Calculated properties

Within PET-OMat-S (machine-learned potential), ReTe$_{2}$ in Pa$\bar{3}$, No. 205 (remark: doubtful: it includes the strain energy of another functional's geometry) is found to have an energy relative to the 2H phase of 75.75 meV atom⁻¹.